{"formula": "GaIn2P3", "sg": "No. 44", "case": "thickness: 1500, lifetime: 10", "xc": "DEVSIM", "tandem device efficiency η [%]": 30.7, "Jsc of the top sub-cell [mA/cm²]": 24.2, "Jsc of the Si subcell [mA/cm²]": 18.4, "top-cell open-circuit voltage [V]": 1.11}